Calculated properties

In₆GaP₆Sb (Cm), Sb_{In} (q = 0) (site 6 of 6), 42-atom cell, from the pure elements
functional: PBEsol
remark: doubtful: it relaxed to a cell whose proportions differ from the given one's by over 8%
formation enthalpy: 2.05 eV

MgLa9Sn2 (P4/mmm), neutral Sn vacancy, 24-atom cell, from the pure elements
functional: HSE06
remark: doubtful: it includes the strain energy of another functional's geometry
formation enthalpy: 4.02 eV

Nb5Te4 (I4/m), (101) surface, 6.8 Å film
functional: PBEsol
density of states within about 0.2 eV of the Fermi energy: 0.669 states/eV per atom

(110) Cu₂SnSSe₂ surface (Cmc2₁), 11.8 Å film
functional: optPBE-vdW
remark: doubtful: it includes the strain energy of another functional's geometry
γ_surf: 0.45 J m⁻²

gadolinium disulfide (P2₁/c)
functional: PBEsol
minimum distance between any two atoms: 2.170 Å

Mn₃Ni₂ intermetallic (P4/mmm)
functional: PBEsol+DMFT
max. long-lived d moment (PM state): 3.610 Bohr magnetons
max. instantaneous d moment: 3.747 Bohr magnetons

Rb3KC4O4 (Amm2)
functional: SCAN
remark: doubtful: it includes the strain energy of another functional's geometry
energy relative to the composition-weighted average of KCO and RbCO in their I4/mmm forms: 5.364 meV atom⁻¹

BaHfAu₂Ga₂ intermetallic (P6̄m2)
functional: PET-OMAD-S (machine-learned potential)
formation energy: -0.62 eV per atom